Calculated properties

CsRbSn2O3 (R-3m) | DFT (LDA) (remark: doubtful: it includes the strain energy of another functional's geometry) | formation energy: -1.68 eV atom⁻¹
TaNiCuZn (F-43m) | PET-OMat-S (machine-learned potential) | formation energy: -0.11 eV atom⁻¹
TaRhCoZn (I-4m2, No. 119) | DFT-PBEsol | formation energy: -0.39 eV atom⁻¹
CuSn (P6/mmm, No. 191) | DFT (r2SCAN) | formation energy: 0.12 eV atom⁻¹
Cs₄RbCuO₂S (P4/mmm, No. 123) | hybrid DFT (HSE06) (remark: doubtful: it includes the strain energy of another functional's geometry) | formation energy: -1.01 eV atom⁻¹
Cs2Y2CaMgSe6 (Amm2) | MS-B86bl (remark: doubtful: it includes the strain energy of another functional's geometry) | formation energy: -1.65 eV atom⁻¹
RbP₃ (I4/mcm, No. 140) | r2SCAN+D3(BJ)-ATM | formation energy: 0.02 eV atom⁻¹
OsPt₅ (Cmmm, No. 65) | MACE-MPA-0 (machine-learned potential) | formation energy: 0.08 eV atom⁻¹
TiRu4Pt (F-43m) | SevenNet-l3i5 (machine-learned potential) | formation energy: -0.09 eV atom⁻¹
Cd₂Zn₄S₃Se₃ (P3m1, No. 156) | DFT-PBEsol | formation energy: -0.65 eV atom⁻¹
Y₂ZnGa (P4/mmm, No. 123) | PBEsol+SOC (remark: doubtful: it includes the strain energy of another functional's geometry) | formation energy: -0.51 eV atom⁻¹
Hf₂ZrCN (R3m, No. 160) | optB86b-vdW (remark: doubtful: it includes the strain energy of another functional's geometry) | formation energy: -1.26 eV atom⁻¹
TiNi2Al (P63/mmc) | OFR2 | formation energy: -0.57 eV atom⁻¹
TaAlW₆ (P4/mmm, No. 123) | hybrid DFT (HSE06) (remark: doubtful: it includes the strain energy of another functional's geometry) | formation energy: 0.06 eV atom⁻¹
CdScAsS (R3m, No. 160) | PET-MAD-S 1.6 (machine-learned potential) | formation energy: -1.02 eV atom⁻¹
BaLaTi2O6 (P4/mmm) | vdW-DF-cx (remark: doubtful: it includes the strain energy of another functional's geometry) | formation energy: -3.56 eV atom⁻¹
LaYSeS (R3m, No. 160) | hybrid DFT (HSE06) | formation energy: -2.20 eV atom⁻¹
Na₂GeBr₃Cl (Amm2, No. 38) | DFT (r2SCAN) | formation energy: -1.41 eV atom⁻¹
Lu2In (P63/mmc) | DFT-PBEsol | formation energy: -0.36 eV atom⁻¹
La₂BiSb₂ (Immm, No. 71) | DFT-PBEsol | formation energy: -0.96 eV atom⁻¹
CdGa₄Sb₄Se (R3m, No. 160) | DFT (LDA) (remark: doubtful: it includes the strain energy of another functional's geometry) | formation energy: -0.19 eV atom⁻¹
TiTaSi3C5 (P3m1) | DFT (LDA) | formation energy: -0.01 eV atom⁻¹
HfTiZrNi₄Sb₄ (I-4, No. 82) | PET-OMat-S (machine-learned potential) | formation energy: -0.57 eV atom⁻¹
CaMgPH (R-3m, No. 166) | DFT (r2SCAN) | formation energy: -0.94 eV atom⁻¹